Ga7P4As3 (space group Cm, No. 8), neutral As on the P site (AsP) (site 2 of 4), 42 atoms per supercell, pure elements as reference by DFT (LDA) (remark: doubtful: it includes the strain energy of another functional's geometry) → formation enthalpy 0.11 eV
Pt4GaSn (space group P4/mmm), (101) surface, 3.4 Å film by DFT (r2SCAN) → mean NN distance 2.524 Å, slab thickness between the outermost nuclei 2.616 Å, shortest interatomic distance d_min 2.410 Å
Ta2SnO6 (space group C2/c), Bi substituting for Sn, 1 in 4 by DFT (r2SCAN) → unit-cell edge length a 17.21 Å, lattice parameter b 4.869 Å, c-axis lattice parameter 5.573 Å, average distance from the dopant site to its 4 nearest neighbors 2.236 Å, change in average atomic volume -0.040 %
Ag2CdSiSe4 (space group I-42m, No. 121), Pt incorporated on the Ag sublattice (PtAg), 1 out of 8 by hybrid DFT (HSE06) (remark: doubtful) → M_tot per cell 1 Bohr magnetons, highest spin moment of any atom 0.451 Bohr magnetons